* hexagonal Ti4InC2Bi [P-6m2, hexagonal]: r²SCAN electric field gradient (EFG) V_zz at bismuth nuclei -58.9 ×10²¹ V/m², asymmetry parameter of the electric field gradient at Bi 0.00, magnitude of the Bi quadrupole coupling constant 601 MHz, highest-frequency Bi NQR line 100 MHz
* tetragonal AlTiRu2 [P4/mmm, tetragonal]: r²SCAN electric field gradient (EFG) V_zz at ruthenium nuclei -2.21 ×10²¹ V/m², asymmetry parameter of the electric field gradient at Ru 0.00, magnitude of the Ru quadrupole coupling constant 24.5 MHz, highest-frequency Ru NQR line 7.36 MHz, electric field gradient (EFG) V_zz at titanium nuclei 0.23 ×10²¹ V/m², asymmetry parameter of the electric field gradient at Ti 0.00